With optB86b-vdW, we obtain for F2H2Si (Fmm2, No. 42) a calculated E_gap of 6.2 eV.
With r²SCAN, we obtain for O12P4Rb2Sr (I-4, No. 82) a total magnetic moment per atom of 0.0 μ_B/atom.
Calculations on F2Mn2O (Cc, No. 9) with a study of an altermagnet's splitting in HSE06 (with r²SCAN+U's k-mesh correction) yield a mean altermagnetic spin-splitting energy calculated with the HSE06 hybrid functional of 0.100 eV.
With r²SCAN, we obtain for AlCOSc (P63mc, No. 186) a K0 of 185 GPa.
With r²SCAN, we obtain for Li5OCl3 (P4/mmm) a shear modulus of elasticity of 28.9 GPa and a Young modulus of 71 GPa.
With r²SCAN+U+rVV10, we obtain for Cl18ScTi8 (P2/m, No. 10) a density of 2.86 g/cm3 and a decomposition energy (negative if stable) of 19 meV/atom.
With r²SCAN, we obtain for fcc scandium trihydride a density of 2.99 g/cm3, a decomposition energy (negative if stable) of 114 meV/atom, a cohesive energy (E_coh) of 3.24 eV per atom and a DOS(EF) of 0.19 per eV per atom.
Calculations on Sr2PCl (C2/m) with HSE yield a calculated E_gap of 2.1 eV.
With r²SCAN+rVV10, we obtain for Br2C3Hf4 (R-3m, No. 166) an E_f of -1.3 eV per atom.
With r²SCAN, we obtain for B6LaMn2 (Immm, No. 71) a density of 5.99 g/cm3, a decomposition energy (negative if stable) of 30 meV/atom, a cohesive energy (E_coh) of 5.81 eV per atom and a DOS(EF) of 0.25 per eV per atom.
With r²SCAN, we obtain for B4Co3Lu2Rh3 (P2/m, No. 10) an average volume per atom of 12 Å³ per atom.
With HSE, we obtain for Cs5Ga3S10Sc2 (C2/c, No. 15) a calculated min. direct gap of 3.98 eV and a density of 3.16 g/cm3.